Computed values

formula & space group & system & method & result \\
\hline
Zn$_{4}$Mg$_{2}$S$_{3}$Te$_{3}$ & P3m1, No. 156 & - & SG4 & elastic Debye temperature θ$_{D}$ 235.7 K \\
CaRhAlSi2 & I-4m2 & - & r2SCAN & atomic volume 17 Å³/atom \\
yttrium cobalt silicide (YCoSi$_{2}$) & Cmcm, No. 63 & - & rVV10 & atomic volume 16 Å³/atom \\
Ir$_{2}$LaB$_{2}$N & I4/mmm, No. 139 & +1.6% strain applied along the [001] axis & HSE06 & electronic density of states near the Fermi level (within about 0.2 eV) 0.103 states/eV per atom; total energy per atom referenced to zero strain 2.400 meV/atom; stress along the uniaxial loading direction (positive for tension) 4.011 GPa \\